First-principles data

| formula | space group | theory | remark | result |
|---|---|---|---|---|
| Li4CaLaInTe2 | P4/nmm | r²SCAN | the magnetic order is undecided | largest atomic moment 0.08 μB; magnetisation 0.03 T; size of the spin polarisation at Fermi level 18 % |
| Sr2AgCu2V3O12 | I41/a, #88 | r²SCAN+U | the magnetic order is undecided | largest atomic moment 0.73 μB; magnetisation 0.00 T; lead of parallel spins over the best other order 0.0 meV per magnetic atom |